Computed values

formula & space group & theory & result \\
\hline
Cl6 Mn1 Rb3 & #14 & r²SCAN+U+rVV10 & net magnetic moment μ 0.4 μB/atom \\
Ag1 Cl8 Pu2 Tl1 & #10 & r²SCAN+rVV10 & electron effective mass for density of states calculations 19 mₑ; effective conduction band density of states (300 K) 2.1e+21 cm⁻³; E(next same-spin CB) − E(lowest CB) 0.16 eV; hole density-of-states effective mass 33 mₑ; valence band effective density of states N$_{v}$ at 300 K 4.7e+21 cm⁻³; ΔE to next VB (same spin) 0.09 eV \\
Ba1 In2 Mg2 & #129 & r2SCAN & ε$_{2}$ at 3 eV excluding the intraband (Drude) term 13; ε$_{2}$ at 5 eV excluding the intraband (Drude) term 3.2 \\
Mn1 Sc4 Zn3 & #123 & r2SCAN & electric field gradient V$_{zz}$ at Mn 1.47 ×10²¹ V/m²; η of the EFG at Mn 0.00; magnitude of the Mn quadrupole coupling constant 11.7 MHz; highest Mn NQR frequency 3.51 MHz \\
Cr1 Nb1 Ta2 & #123 & r2SCAN & computed band gap with SOC 0.00 eV \\
GdLuCu2O2S2 & P4mm & r2SCAN & ΔE$_{f}$ -2.2 eV per atom \\
N1 Ti3 Zn3 & #227 & r2SCAN & bulk elastic modulus 151 GPa \\
P2 Sc6 Se1 Te3 & #12 & r2SCAN & ε$_{2}$ at 0.5 eV excluding the intraband (Drude) term 54; ε$_{2}$ at 0.75 eV excluding the intraband (Drude) term 14; ε$_{2}$ at 1 eV excluding the intraband (Drude) term 6.6; ε$_{2}$ at 1.25 eV excluding the intraband (Drude) term 5.9; ε$_{2}$ at 1.5 eV excluding the intraband (Drude) term 9.1; ε$_{2}$ at 2 eV excluding the intraband (Drude) term 7.7 \\
Sc2CoIn & P4/mmm & r2SCAN & ε$_{2}$ at 0.5 eV excluding the intraband (Drude) term 28; ε$_{2}$ at 0.75 eV excluding the intraband (Drude) term 27; ε$_{2}$ at 1 eV excluding the intraband (Drude) term 15; ε$_{2}$ at 1.25 eV excluding the intraband (Drude) term 14; ε$_{2}$ at 1.5 eV excluding the intraband (Drude) term 15; ε$_{2}$ at 2 eV excluding the intraband (Drude) term 15 \\
Ag1 B2 Br8 K1 & #148 & r²SCAN+rVV10 shifted to the HSE06 gap & long-wavelength refractive index 1.90; ion-clamped dielectric constant 3.59; 589 nm refractive index 1.93; double refraction at long wavelengths 0.009; birefringence (λ = 589 nm) 0.010; Abbe coefficient 33 \\
P2 Pt1 S6 & #146 & r²SCAN+rVV10 & energy spacing of the two uppermost valence bands 0.01 eV \\
Cs3BiU2S9 & P-3m1 & r²SCAN shifted to the HSE06 gap+SOC & computed absorption threshold measured from the band-gap energy 0.01 eV; optical absorption edge at 10 μm⁻¹ (direct transitions only) 1.17 eV; linear absorption coefficient (direct transitions, 589 nm) 27 per μm; photovoltaic efficiency limit of a 0.5 μm film from direct optical transitions 29.9 % \\